Y₂AlGe₃ [Pnma, No. 62]; r2SCAN, from the Fermi surface; ⟨ω_p⟩ 2.88 eV
ordered Zr₀.₂₅Ti₀.₇₅C [Cmmm, No. 65]; r2SCAN, from the Fermi surface; ⟨ω_p⟩ 3.53 eV
Ti₃C₂N [Immm, No. 71]; r2SCAN, from the Fermi surface; ⟨ω_p⟩ 5.35 eV
Hf₃Sb [I4̄, No. 82]; r2SCAN, from the Fermi surface; ⟨ω_p⟩ 1.45 eV
Ti₂AlGe₃ [Amm2, No. 38]; r2SCAN, from the Fermi surface; ⟨ω_p⟩ 3.08 eV
KTa₂Se₄ [Pm, No. 6]; r2SCAN+rVV10, from the Fermi surface; ⟨ω_p⟩ 1.22 eV
Ir₂Si₃ [P6₃/mmc, No. 194]; r2SCAN, from the Fermi surface; ⟨ω_p⟩ 5.86 eV
SrLaSn6 [R-3m]; r2SCAN, from the Fermi surface; ⟨ω_p⟩ 4.36 eV